Q: What does r2SCAN give for Mn8FeGe in No. 4?
A: The ρ is 6.77 g cm⁻³, the energy relative to competing phases is 72 meV per atom, the cohesive energy E_c is 3.42 eV per atom and the N(E_F) is 0.75 per eV per atom.

Task: estimate the r2SCAN result for SrGdH4 in No. 123.
Answer: ρ 4.86 g cm⁻³, energy relative to competing phases 49 meV per atom, cohesive energy E_c 3.18 eV per atom and N(E_F) 0.18 per eV per atom

Task: estimate the r2SCAN+U+rVV10 result for RbMnO2 in No. 31.
Answer: ρ 4.97 g cm⁻³ and energy relative to competing phases 51 meV per atom

Q: What does r2SCAN+U give for NaCrO2(SO4) in No. 40?
A: The ρ is 2.77 g cm⁻³.

Task: estimate the r2SCAN+rVV10 result for BaLaPS in No. 62.
Answer: ρ 4.58 g cm⁻³, energy relative to competing phases 196 meV per atom and cohesive energy E_c 5.21 eV per atom

Q: What does r2SCAN+U give for ScVO3 in No. 62?
A: The ρ is 4.62 g cm⁻³ and the energy relative to competing phases is 35 meV per atom.

Task: estimate the r2SCAN+U result for AgCoF3 in Pnma.
Answer: ρ 5.91 g cm⁻³

Q: What does r2SCAN+U+rVV10 give for LiTl3MnCl6 in R-3m?
A: The ρ is 4.91 g cm⁻³ and the energy relative to competing phases is 69 meV per atom.

Q: What does r2SCAN give for Au2AgIn in No. 59?
A: The ρ is 13.92 g cm⁻³, the energy relative to competing phases is 12 meV per atom, the cohesive energy E_c is 3.19 eV per atom and the N(E_F) is 0.28 per eV per atom.

Task: estimate the r2SCAN result for Rb5K5Cd3O8 in No. 8.
Answer: ρ 4.14 g cm⁻³, energy relative to competing phases 41 meV per atom and cohesive energy E_c 2.82 eV per atom

Task: estimate the r2SCAN result for Nb9Se in No. 12.
Answer: ρ 8.45 g cm⁻³, energy relative to competing phases 61 meV per atom, cohesive energy E_c 6.17 eV per atom and N(E_F) 1.01 per eV per atom

Task: estimate the r2SCAN result for LiGdCl4 in No. 88.
Answer: ρ 3.68 g cm⁻³, energy relative to competing phases 1 meV per atom and cohesive energy E_c 4.22 eV per atom

Q: What does r2SCAN+U give for NaFe2Mo3O12 in No. 2?
A: The ρ is 3.93 g cm⁻³ and the energy relative to competing phases is 5 meV per atom.

Task: estimate the r2SCAN result for RhVO4 in P-421m.
Answer: ρ 5.99 g cm⁻³ and cohesive energy E_c 5.42 eV per atom

Measurements on AuI (P42/ncm) find a cohesive energy of 501 kJ/mol (heats of formation). Measurements on AuI (tetragonal, P42/ncm) find a density of 8.25 g/cm³.
Task: estimate the r2SCAN+rVV10 result for AuI in No. 162.
Answer: ρ 7.89 g cm⁻³ and cohesive energy E_c 2.62 eV per atom

Q: What does PBE give for Cs2Li2SnSe4 in No. 72?
A: The ρ is 4.14 g cm⁻³ and the cohesive energy E_c is 3.10 eV per atom.

Q: What does r2SCAN+rVV10 give for Tl4SnSe2S2 in No. 2?
A: The ρ is 7.16 g cm⁻³, the energy relative to competing phases is 9 meV per atom and the cohesive energy E_c is 3.20 eV per atom.

Task: estimate the PBE result for Ba2BiScO6 in No. 148 (no spin).
Answer: ρ 6.86 g cm⁻³ and cohesive energy E_c 5.32 eV per atom

Q: What does r2SCAN+U give for Rb2NaMnBr6 in No. 87?
A: The ρ is 3.81 g cm⁻³ and the energy relative to competing phases is 40 meV per atom.

Q: What does r2SCAN give for B20 PdGa?
A: The ρ is 9.92 g cm⁻³, the energy relative to competing phases is -75 meV per atom, the cohesive energy E_c is 4.13 eV per atom and the N(E_F) is 0.26 per eV per atom.

Task: estimate the PBE result for TiMn2Pt in No. 216.
Answer: ρ 10.53 g cm⁻³, energy relative to competing phases 180 meV per atom, cohesive energy E_c 4.95 eV per atom and N(E_F) 1.04 per eV per atom

Q: What does r2SCAN give for LaFeNi4 in Cmmm?
A: The ρ is 8.24 g cm⁻³, the energy relative to competing phases is 8 meV per atom, the cohesive energy E_c is 4.74 eV per atom and the N(E_F) is 0.53 per eV per atom.

Task: estimate the r2SCAN+rVV10 result for CsLaS2 in No. 160.
Answer: ρ 4.30 g cm⁻³, energy relative to competing phases 35 meV per atom and cohesive energy E_c 4.94 eV per atom

Q: What does r2SCAN give for GdCu2I5 in I4/m?
A: The ρ is 5.43 g cm⁻³, the energy relative to competing phases is 66 meV per atom and the cohesive energy E_c is 3.11 eV per atom.

Task: estimate the r2SCAN result for LiTlMoO4 in No. 8.
Answer: ρ 4.92 g cm⁻³, energy relative to competing phases 1 meV per atom and cohesive energy E_c 4.95 eV per atom

When CsGeCl3 (hexagonal) is measured, the density is 3.15 g/cm³ (298 K).
Task: estimate the r2SCAN+rVV10 result for rhombohedral CsGeCl3 in R3m.
Answer: ρ 3.37 g cm⁻³ and cohesive energy E_c 3.35 eV per atom

Task: estimate the r2SCAN result for ZnBe4S5 in No. 82.
Answer: ρ 2.83 g cm⁻³, energy relative to competing phases 13 meV per atom and cohesive energy E_c 4.31 eV per atom

Task: estimate the r2SCAN+U result for Ba6Cr5SiO16 in No. 31.
Answer: ρ 5.74 g cm⁻³ and energy relative to competing phases 47 meV per atom

Task: estimate the r2SCAN+rVV10 result for Hg3(BO3)2 in No. 2.
Answer: ρ 7.44 g cm⁻³, energy relative to competing phases 85 meV per atom and cohesive energy E_c 4.27 eV per atom

Q: What does r2SCAN give for LiNbF6 in No. 148?
A: The ρ is 3.32 g cm⁻³, the energy relative to competing phases is -84 meV per atom and the cohesive energy E_c is 5.04 eV per atom.

Task: estimate the PBE result for Ba3CaSi2 in No. 11.
Answer: ρ 3.94 g cm⁻³, energy relative to competing phases 1 meV per atom, cohesive energy E_c 3.16 eV per atom and N(E_F) 0.018 per eV per atom

Q: What does r2SCAN+rVV10 give for KPSe2S in No. 71?
A: The ρ is 3.12 g cm⁻³, the energy relative to competing phases is 22 meV per atom and the cohesive energy E_c is 3.25 eV per atom.